{"formula": "AlY₄Si₃", "sg": "I4/mcm", "xc": "DFT-r2SCAN", "mean energy of a set of vacancies [eV]": 1.68}
{"formula": "FeB-type TiSi", "sg": "Pnma", "xc": "DFT-r2SCAN", "mean energy of a set of vacancies [eV]": 2.34}